First-principles data

Task: estimate the r²SCAN+U result for orthorhombic perovskite NaVF₃.
Answer: density 3.57 g/cm³ and energy above competing phases -11 meV/atom